First-principles data

Task: estimate the LAK with a full core hole on r2SCAN geometries result for an O atom (of a hydroxyl; neighbours In at 2.06 Å (which has 4 O), In at 2.30 Å (5 O); H at 0.968 Å; 0.97 Å from the defect) at interstitial H (charge +1; as a hydroxyl; nearest metals In at 2.6 Å, In at 2.6 Å, Zn at 3.7 Å, Zn at 3.7 Å and Zn at 3.8 Å) in amorphous InGaZnO4 of low density (4.75 g/cm³) (remark: such values missed their lab check; a learned potential made the glass).
Answer: E_onset(with defect) − E_onset(without defect) for the same atom's O K-edge absorption 1.91 eV and defect-induced shift of the same atom's O K-edge absorption centroid 0.84 eV